PBE predicts that Hf₃TaSe₇Te (space group P3m1, #156) (remark: doubtful: it includes the strain energy of another functional's geometry) has a formation energy from the elements of -1.1 eV atom⁻¹.